{"formula": "B2NP", "sg": "R3m, no. 160", "case": "(11-20) surface, 5.8 Å thick film", "xc": "PET-MAD-S 1.6 (machine-learned potential)", "surface energy [J/m²]": 0.0}
{"formula": "InBP2", "sg": "P3m1", "case": "(11-20) surface, 7.2 Å film", "xc": "PBEsol", "surface energy [J/m²]": 0.2}
{"formula": "PdS2", "sg": "Pbca, no. 61", "case": "(010) surface, 8.4 Å thick film", "xc": "LDA", "surface energy [J/m²]": 0.8}
{"formula": "tetragonal gamma-AlLiO2", "case": "(001) surface, 7.9 Å thick film", "xc": "PBE", "surface energy [J/m²]": 1.6}